Simulation summary

According to a mean-field microkinetic model on RPBE//rev-vdW-DF2 (worse than guessing on published processes), thermal ALD of TiSi2 on Si/Ti-terminated C54-TiSi2(131) (axes a < b < c) from TiCpCl3, then SiH2Cl2 (doses: 10 Pa for 2 s then 100 Pa for 10 s, with 5 s purges) (remark: this model missed its lab check; the model has no sink for the precursor's carbon, so any that stays limits growth; some by-products' volatility is assumed; saturation is unsure, as dense layers rebuild the surface; no growth of TiSi2, with solid SiC favoured; that may be false, as this functional puts deposition too far uphill) has a net growth per cycle (GPC) of Si at 200 °C of 0.00 atoms/nm², a net growth per cycle (GPC) of Ti at 200 °C of 0.00 atoms/nm², a net growth per cycle (GPC) of Si at 300 °C of 0.00 atoms/nm² and a net growth per cycle (GPC) of Ti at 300 °C of 0.00 atoms/nm².

At the level of a mean-field microkinetic model on r²SCAN+rVV10//rev-vdW-DF2 (worse than guessing on published processes), thermal ALD of Ti5Si3 on Si/Ti-terminated Ti5Si3(0001) from TiCpCl3, then Si2Cl6, then H2 (doses: 10 Pa for 2 s then 100 Pa for 10 s then 100 Pa for 10 s, with 5 s purges) (remark: this model missed its lab check; the model has no sink for the precursor's carbon, so any that stays limits growth; some by-products' volatility is assumed; no growth of Ti5Si3, with solid TiC favoured; that may be false, as this functional puts deposition too far uphill; not yet steady) shows a net growth per cycle (GPC) of Si at 400 °C of -0.053 atoms/nm² and a net growth per cycle (GPC) of Ti at 400 °C of -0.088 atoms/nm².